DFT results

SmNiSi [I41md] | HISS | net magnetization 1.72 μB per atom